Calculated properties

MACE-MPA-0 (machine-learned potential) run on B20 NiSi (P213), -1% biaxial strain in the (001) plane finished: lowest zone-center optical phonon frequency (negative if imaginary) = 134.5 cm^-1
r2SCANh run on monoclinic Pb3Sn3SeS5 (Cm), (100) biaxial strain, ε = +0.75% finished: calculated direct band gap = 1.355 eV
DFT-PBEsol run on tetragonal Cs2MgSnTe4 (I-42m) finished: formation enthalpy = -0.76 eV per atom
DFT (LDA) run on orthorhombic Cd4HgS4Te (Imm2), (001) biaxial strain, ε = -1% finished: V/N = 26.0 Å^3/atom